Within PBEsol, ordered Mo₀.₅W₀.₅O₂ (space group P4̄2₁m) is found to have a bulk modulus B of 282 GPa.

AsTe₂ (space group C2/m) was studied in PBEsol+D3(BJ) (remark: without LO-TO splitting), where its highest Γ-point phonon frequency equals 195 1/cm.